Computed values

PBE0 predicts that Sr23HgZr4O32 (space group Cmmm) has a volume per atom of 17 Å3/atom.
r2SCAN+rVV10 predicts that the (110) surface of La32CTe23 (space group I-4, tetragonal) (remark: perhaps lowered by a distortion) has a surface formation energy of 0.9 J/m².